DFT results

Within HSE06, Ba3BiAs3 (barium bismuth arsenide) (P213, No. 198) is found to have a computed band gap of 1.47 eV.

Within r²SCAN, Ca2Mo3As3 (calcium molybdenum arsenide) (P-6m2, No. 187) is found to have a computed band gap of 0.00 eV.

Bi2Se2S (Pnma) was studied in DD-r²SCANH with spin-orbit coupling, where its computed band gap equals 1.08 eV.

Within HSE06, GdAg14Cd6InSn6Te14Se14 (P1, No. 1) is found to have a computed band gap of 0.59 eV.